| Compound | Space group | System | Theory | Remark | Result |
|---|---|---|---|---|---|
| Li3Al2GaO6 | C2/m | (010) surface, 12.8 Å film | PET-OMat-S+D3(BJ) (machine-learned potential) | - | E$_{surf}$ 2.41 J/m² |
| GeSi2 | C2/m | (001) surface, 11.5 Å film, hydrogen-capped | GGA-PBE | - | CBM depth below vacuum 3.62 eV |
| orthorhombic Au1 Cu1 Sn8 | C222, orthorhombic | (010)-oriented surface, 5.8 Å thin film | MACE-MPA-0 (machine-learned potential) | - | E$_{surf}$ 0.30 J/m² |
| trigonal Co9 Ta2 Ti1 | P3m1, trigonal | - | GGA-PBE | doubtful: it includes the strain energy of another functional's geometry | enthalpy of formation -0.13 eV/atom |